First-principles data

DFT-r2SCAN predicts that Na<sub>5</sub>BiO<sub>5</sub> [C2/m, No. 12] has a net magnetic moment of 0.0 μB per atom.

HSE06, of the electrons alone, at long wavelengths gives Bi(CO<sub>3</sub>)F [Pnma, No. 62] a birefringence of 0.269 and a refractive index of 1.708.

DD-r2SCANH with spin-orbit coupling gives ZnGa2TiN4 [Pmn21] an excess of the least direct gap over the band gap by DD-r2SCANH of 0.27 eV.

DFT-PBEsol predicts that PrOs2B2 [Fddd] has a rise of pressure for each kelvin at fixed volume and 300 K by PBEsol of 2.42 MPa/K.

r2SCAN+rVV10 gives InGa2Se3 [C2/m] a volume of 26 Å³ per atom.

r2SCAN+D4 predicts that Bi<sub>2</sub>Po<sub>3</sub> [P-3m1, No. 164] has a volume of 38 Å³ per atom.

r2SCAN+rVV10 gives InBi [Pm-3m] a formation energy of 0.1 eV per atom.

r2SCAN, of the electrons alone, at long wavelengths gives sodium hexafluoroarsenate [R-3, No. 148] a birefringence of 0.004 and a refractive index of 1.381.